Fe$_2$PtNi [Pmm2], -1% biaxial strain in the (010) plane | EAM (force field) | energy relative to the unstrained cell: 2.293 meV/atom | mean in-plane stress, positive in tension: -3.213 GPa
Fe$_2$O$_3$ [R$\bar{3}$c], -3% biaxial strain in the (0001) plane | rigid-ion Morse (force field) | energy relative to the unstrained cell: 22.68 meV/atom | mean in-plane stress, positive in tension: -13.16 GPa
HgCd3S2Se2 [P3m1], +2% biaxial strain in the (0001) plane, other dimensions held | MACE-MPA-0 (machine-learned potential) | energy relative to the unstrained cell: 6.843 meV/atom | mean in-plane stress, positive in tension: 1.848 GPa
Pb$_7$Bi$_4$Se$_{13}$ [C2/m], +0.5% uniaxial strain along [100] | GFN1-xTB (tight binding) | energy relative to the unstrained cell: 0.095 meV/atom | uniaxial stress, positive in tension: 0.227 GPa
GeSb2SeTe3, sheet, +1% uniaxial strain along a shortest lattice vector | DFT (PBE) | energy relative to the unstrained cell: 0.492 meV/atom | uniaxial stress, positive in tension: 0.750 N/m
RbNaHI [P4mm], -1% uniaxial strain along [001] | PBE+D3(BJ) | energy relative to the unstrained cell: 0.410 meV/atom | uniaxial stress, positive in tension: -0.298 GPa
ordered Sc$_{0.5}$In$_{0.5}$N [C2/m], +2.25% shear strain between [100] and [010] | DFT (PBEsol) | energy relative to the unstrained cell: 1.910 meV/atom | shear stress: 2.281 GPa
PtIr$_2$Al$_6$ [Pmmm], +1% biaxial strain in the (001) plane, other dimensions held | PET-OMAD-S (machine-learned potential) | energy relative to the unstrained cell: 3.912 meV/atom | mean in-plane stress, positive in tension: 3.571 GPa